First-principles data

the reaction SiH2OC(CH3)(CHC(CH3)(O))* → SiHOC(CH3)(CHC(CH3)(O))* + H* on Ir(211); rev-vdW-DF2 (remark: not checked against measurements; a pose with a barely broken bond is lower); reaction energy with each species adsorbed separately: -1.31 eV
PH_ads → H_ads + P_ads on CoSi(100), Co/Si-terminated; optB88-vdW//rev-vdW-DF2 (remark: not checked against measurements); reaction energy with each species adsorbed separately: -0.09 eV
the reaction CH2OH* → CHOH* + H* on Al/Ni-terminated NiAl(110); RPBE//rev-vdW-DF2 (remark: not checked against measurements); reaction energy with each species adsorbed separately: 0.47 eV
NH3* → NH2* + H* on Rh(111) already carrying 6.0 × 10¹⁴ NH/cm², 1.01 nm² cell; r2SCAN+rVV10//rev-vdW-DF2 (remark: not checked against measurements; the slab's lower magnetic state isn't used); reaction energy with each species adsorbed separately: 0.18 eV